Computed values

Compound & Space group & System & Theory & Remark & Result \\
\hline
Si dangling bond (backed by two C and one O) with added H near the interface of SiO2 on 3C-SiC(001) & - & 0.8 Å into the 3C-SiC from interface 2 & HSE06 & one site in one model & M_tot (spin) for charge state 0 0.00 Bohr magnetons \\
WSi2 & I4/mmm & V migration by the interstitial mechanism & RPBE on r²SCAN geometries & not checked against measurements & activation energy for migration within the (001) plane 0.94 eV; activation energy for migration in three dimensions 1.95 eV \\
amorphous Si3N4 at surface coverages of 4.3 nm⁻² for NH2 and 4.3 nm⁻² for NH & - & band of the Si-N stretch of NH2 bonded to Si (mixed with the motion of the slab's own bonds; the higher in wavenumber of 2 such; 4 modes per cell) at the reacting site before the step N-H* + SiMe3(NMe2) → N-SiMe3* + HNMe2, supercell cross-section 1.2 nm² & r²SCAN+rVV10 & not checked against measurements; one small patch, and a learned potential made the glass & infrared intensity per cell for polarization perpendicular to the surface 74 km/mol \\
reaction Ru(C6H6)(chd)* → Ru(chd)* + C6H6* on Al-terminated RuAl(100) precovered with 1.2 chd per nm² & - & 1.61 nm² cell, chd: 1,3-cyclohexadiene & RPBE//rev-vdW-DF2 & DFT didn't follow the whole path; the clean surface's value is doubtful; it binds differently on the clean surface & ΔETS relative to the clean surface (gas-phase reference for both) 0.68 eV \\